| crystal | symmetry | system | functional | remark | result |
|---|---|---|---|---|---|
| CdF2(111) | - | reaction Cd* + 2 F* + 2 Hacac(g) → Cd vacancy + Cd(acac)2(g) + 2 HF(g) at a top Cd atom (originally bonded to 7 F), 1.50 nm² cell | HSE06-D3(BJ)//r2SCAN+rVV10 | r2SCAN+rVV10 missed its lab check on which materials etch | overall energy of reaction per atom etched 3.37 eV |
| purple gold (AuAl2) | Fm-3m | freestanding 0.5-nm-thick (100)-oriented thin film, 3 atomic layers, Al-terminated on both sides, T = 300 K, transport along [011] | r2SCAN | not checked against measurements | conductance per unit width in the ballistic limit (Fermi energy shifted by -0.2 eV) 5.51 G₀/nm; conductance per unit width in the ballistic limit (Fermi energy shifted by -0.1 eV) 6.25 G₀/nm; conductance per unit width in the ballistic limit (Fermi energy shifted by +0.1 eV) 7.38 G₀/nm; conductance per unit width in the ballistic limit (Fermi energy shifted by +0.2 eV) 6.88 G₀/nm |
| α-quartz SiO2(0001) with 9.7 F per nm² | - | etch step (*O)2SiF2 + HF(g) + NH3(g) → (*O)SiF3 + *OH + NH3(g) (HF breaking the Si-O back bond, with NH3 as the proton's relay), 1.44 nm² cell | HSE06-D3(BJ)//r2SCAN+rVV10 | r2SCAN+rVV10 missed its lab check on barriers; a barrierless path may exist; a higher saddle may lie on the way; the saddle covers only a later part of the step | energy barrier measured from the path's initial state 0.23 eV; TS energy relative to isolated reactants -0.53 eV |
| a shorted capacitor of polar (Pca21) Hf0.5Zr0.5O2 (111) between Ir(111) electrodes | - | 6 cation planes thick, ordered alloy, fcc Ir strained to fit the film, abrupt single-domain model, polarization counted from cubic fluorite, with 1 O added for each outermost cation at its top interface, polarized toward the top interface | PBEsol on r2SCAN+rVV10 geometries | the same calculation in HSE06 missed its lab check | electron Schottky barrier height with polarization pointing away from the interface 1.90 eV; electron barrier Φe at the interface with positive bound polarization charge 2.72 eV; p-type SBH (polarization away from the interface) 2.12 eV; hole Schottky barrier height with polarization pointing toward the interface 1.30 eV |